DFT results

ErPd2In in Fm-3m was studied in r²SCAN, where its absorption cross section per unit volume of a small sphere in water from 400 to 700 nm equals 34 μm²/μm³ and its absorption cross section per unit volume of a small sphere in water from 700 to 1350 nm equals 3.2 μm²/μm³.
Within r²SCAN, tetragonal La4AuIn3 in #123 is found to have an absorption cross section per unit volume of a small sphere in water from 400 to 700 nm of 20 μm²/μm³ and an absorption cross section per unit volume of a small sphere in water from 700 to 1350 nm of 5.3 μm²/μm³.
Within r²SCAN, Cu4Au4Al3 in I4/mmm is found to have an absorption cross section per unit volume of a small sphere in water from 400 to 700 nm of 19 μm²/μm³ and an absorption cross section per unit volume of a small sphere in water from 700 to 1350 nm of 2.7 μm²/μm³.
tetragonal Y3Ta2N6 in #139 was studied in r²SCAN, where its absorption cross section per unit volume of a small sphere in water from 400 to 700 nm equals 3.9 μm²/μm³ and its absorption cross section per unit volume of a small sphere in water from 700 to 1350 nm equals 14 μm²/μm³.
Within r²SCAN, hexagonal Ni2HfGa in #194 is found to have an absorption cross section per unit volume of a small sphere in water from 400 to 700 nm of 14 μm²/μm³ and an absorption cross section per unit volume of a small sphere in water from 700 to 1350 nm of 6.9 μm²/μm³.
Within r²SCAN, tetragonal Sr2Zn4AlSn3 in #115 is found to have an absorption cross section per unit volume of a small sphere in water from 400 to 700 nm of 10 μm²/μm³ and an absorption cross section per unit volume of a small sphere in water from 700 to 1350 nm of 6.5 μm²/μm³.
ZnInSb2 in I-42d was studied in r²SCAN+rVV10, where its absorption cross section per unit volume of a small sphere in water from 400 to 700 nm equals 10 μm²/μm³ and its absorption cross section per unit volume of a small sphere in water from 700 to 1350 nm equals 19 μm²/μm³.
tetragonal Hf2TiN3 in #139 was studied in r²SCAN, where its absorption cross section per unit volume of a small sphere in water from 400 to 700 nm equals 50 μm²/μm³ and its absorption cross section per unit volume of a small sphere in water from 700 to 1350 nm equals 1.3 μm²/μm³.
Within r²SCAN, tetragonal Ba2Ir2Ga5 in #123 is found to have an absorption cross section per unit volume of a small sphere in water from 400 to 700 nm of 12 μm²/μm³ and an absorption cross section per unit volume of a small sphere in water from 700 to 1350 nm of 5.0 μm²/μm³.
Within r²SCAN, monoclinic La2Pd2Si in #15 is found to have an absorption cross section per unit volume of a small sphere in water from 400 to 700 nm of 17 μm²/μm³ and an absorption cross section per unit volume of a small sphere in water from 700 to 1350 nm of 4.6 μm²/μm³.
Within r²SCAN, tetragonal Mn2Fe2Ni2GaAl in #115 is found to have an absorption cross section per unit volume of a small sphere in water from 400 to 700 nm of 14 μm²/μm³ and an absorption cross section per unit volume of a small sphere in water from 700 to 1350 nm of 5.4 μm²/μm³.
Within r²SCAN, Sc2Ru3Zn in R-3m is found to have an absorption cross section per unit volume of a small sphere in water from 400 to 700 nm of 12 μm²/μm³ and an absorption cross section per unit volume of a small sphere in water from 700 to 1350 nm of 3.7 μm²/μm³.
Within r²SCAN, tetragonal Ti2RhPdCu2Al2 in #115 is found to have an absorption cross section per unit volume of a small sphere in water from 400 to 700 nm of 14 μm²/μm³ and an absorption cross section per unit volume of a small sphere in water from 700 to 1350 nm of 4.4 μm²/μm³.
Within r²SCAN, Au4SnSb in F-43m is found to have an absorption cross section per unit volume of a small sphere in water from 400 to 700 nm of 10 μm²/μm³ and an absorption cross section per unit volume of a small sphere in water from 700 to 1350 nm of 5.5 μm²/μm³.
tetragonal Ta2PdPt9 in #123 was studied in r²SCAN, where its absorption cross section per unit volume of a small sphere in water from 400 to 700 nm equals 9.3 μm²/μm³ and its absorption cross section per unit volume of a small sphere in water from 700 to 1350 nm equals 2.7 μm²/μm³.
Within r²SCAN, orthorhombic Sc6Cu5Si in #65 is found to have an absorption cross section per unit volume of a small sphere in water from 400 to 700 nm of 21 μm²/μm³ and an absorption cross section per unit volume of a small sphere in water from 700 to 1350 nm of 9.4 μm²/μm³.
orthorhombic La2In3Ga in #69 was studied in r²SCAN, where its absorption cross section per unit volume of a small sphere in water from 400 to 700 nm equals 15 μm²/μm³ and its absorption cross section per unit volume of a small sphere in water from 700 to 1350 nm equals 4.9 μm²/μm³.
Within r²SCAN, tetragonal CaFeBN in #129 is found to have an absorption cross section per unit volume of a small sphere in water from 400 to 700 nm of 19 μm²/μm³ and an absorption cross section per unit volume of a small sphere in water from 700 to 1350 nm of 12 μm²/μm³.
Within r²SCAN, tetragonal MgAu5As in #123 is found to have an absorption cross section per unit volume of a small sphere in water from 400 to 700 nm of 21 μm²/μm³ and an absorption cross section per unit volume of a small sphere in water from 700 to 1350 nm of 2.8 μm²/μm³.
Within r²SCAN, Y4Mg3Zn in P4/mmm is found to have an absorption cross section per unit volume of a small sphere in water from 400 to 700 nm of 20 μm²/μm³ and an absorption cross section per unit volume of a small sphere in water from 700 to 1350 nm of 6.5 μm²/μm³.
Within r²SCAN, tetragonal Sr2Pd3AgAs4 in #115 is found to have an absorption cross section per unit volume of a small sphere in water from 400 to 700 nm of 32 μm²/μm³ and an absorption cross section per unit volume of a small sphere in water from 700 to 1350 nm of 5.3 μm²/μm³.
monoclinic La8In2Bi in #12 was studied in r²SCAN, where its absorption cross section per unit volume of a small sphere in water from 400 to 700 nm equals 19 μm²/μm³ and its absorption cross section per unit volume of a small sphere in water from 700 to 1350 nm equals 4.1 μm²/μm³.
Within r²SCAN, triclinic NbV2Mo6 in #2 is found to have an absorption cross section per unit volume of a small sphere in water from 400 to 700 nm of 10 μm²/μm³ and an absorption cross section per unit volume of a small sphere in water from 700 to 1350 nm of 3.6 μm²/μm³.
Within r²SCAN, orthorhombic Y4SnGeC in #63 is found to have an absorption cross section per unit volume of a small sphere in water from 400 to 700 nm of 16 μm²/μm³ and an absorption cross section per unit volume of a small sphere in water from 700 to 1350 nm of 4.8 μm²/μm³.
Within r²SCAN, cubic Ba2MgIn in #225 is found to have an absorption cross section per unit volume of a small sphere in water from 400 to 700 nm of 32 μm²/μm³ and an absorption cross section per unit volume of a small sphere in water from 700 to 1350 nm of 7.8 μm²/μm³.
Within r²SCAN+rVV10, monoclinic Ba4IrSe in #12 is found to have an absorption cross section per unit volume of a small sphere in water from 400 to 700 nm of 18 μm²/μm³ and an absorption cross section per unit volume of a small sphere in water from 700 to 1350 nm of 14 μm²/μm³.
Within r²SCAN, TiVCAs in P-6m2 is found to have an absorption cross section per unit volume of a small sphere in water from 400 to 700 nm of 14 μm²/μm³ and an absorption cross section per unit volume of a small sphere in water from 700 to 1350 nm of 4.3 μm²/μm³.
Within r²SCAN, hexagonal WMoMn2P4 in #187 is found to have an absorption cross section per unit volume of a small sphere in water from 400 to 700 nm of 12 μm²/μm³ and an absorption cross section per unit volume of a small sphere in water from 700 to 1350 nm of 5.2 μm²/μm³.
Within r²SCAN, rhombohedral Hf3MoAl8 in #160 is found to have an absorption cross section per unit volume of a small sphere in water from 400 to 700 nm of 11 μm²/μm³ and an absorption cross section per unit volume of a small sphere in water from 700 to 1350 nm of 4.8 μm²/μm³.
tetragonal La2CuGa in #123 was studied in r²SCAN, where its absorption cross section per unit volume of a small sphere in water from 400 to 700 nm equals 18 μm²/μm³ and its absorption cross section per unit volume of a small sphere in water from 700 to 1350 nm equals 4.5 μm²/μm³.
tetragonal Sr2PdPt3Ge4 in #115 was studied in r²SCAN, where its absorption cross section per unit volume of a small sphere in water from 400 to 700 nm equals 31 μm²/μm³ and its absorption cross section per unit volume of a small sphere in water from 700 to 1350 nm equals 4.5 μm²/μm³.
orthorhombic Cr3Mn in #71 was studied in r²SCAN, where its absorption cross section per unit volume of a small sphere in water from 400 to 700 nm equals 9.4 μm²/μm³ and its absorption cross section per unit volume of a small sphere in water from 700 to 1350 nm equals 6.5 μm²/μm³.